Formula & Space group & System & Functional & Remark & Surface energy [J/m^2] \\
\hline
tetragonal In3GaP4(110) surface & I-42m, No. 121 & - & DFT-r2SCAN & - & 0.75 \\
monoclinic Sb4O5I2(100) surface & P21/c, No. 14 & - & r²SCAN+D4 & - & 0.21 \\
cubic Hg3BeSe4(210) surface & P-43m, No. 215 & - & r²SCAN+rVV10 & - & 0.36 \\
triclinic CsAs2Te4(102) surface & P1, No. 1 & - & r²SCAN+rVV10 & - & 0.24 \\
tetragonal Sb2OTe2(113) surface & P4/nmm, No. 129 & - & r²SCAN+rVV10 & perhaps lowered by a distortion & 0.15 \\
tetragonal VMo2O6(110) surface & P42/mnm, No. 136 & - & DFT-r2SCAN & - & 0.92 \\
monoclinic Zr2Se3S3(10-3) surface & Pm, No. 6 & - & r²SCAN+rVV10 & - & 0.31 \\
Zn3BeSe4 & P-43m & (100) surface & DFT-r2SCAN & - & 0.66 \\
Ce6ScO12 & R-3 & (0001) surface & DFT-r2SCAN & - & 0.86 \\
tetragonal Ag2InBSe4(102) surface & I-4, No. 82 & - & r²SCAN+rVV10 & - & 0.46 \\
cubic Na6CaBr8(311) surface & Fm-3m, No. 225 & - & DFT-r2SCAN & - & 0.28 \\
triclinic Na4TiO4(011) surface & P-1, No. 2 & - & DFT-r2SCAN & - & 0.55 \\
orthorhombic NiPtSi2(102) surface & Pmc21, No. 26 & spin polarisation off & DFT-r2SCAN & - & 1.61 \\
monoclinic Rb2Te5(100) surface & C2/m, No. 12 & - & DFT-r2SCAN & - & 0.19 \\
SrMgV(PO4)2 & P-1 & (001) surface & r²SCAN+U & - & 0.81 \\
orthorhombic Nd3NTe3(100) surface & Pnma, No. 62 & - & DFT-r2SCAN & - & 0.22 \\